Simulation summary

crystal, symmetry, case, method, result
ZrSnSe4, -, 2D slab, DFT (PBE), density of states within about 0.4 eV of the Fermi level 0.216 states/eV per atom
CsI (caesium iodide), #225, "(110) surface, 16.7 Å slab", MACE-MPA-0 (machine-learned potential), surface energy 0.18 J/m²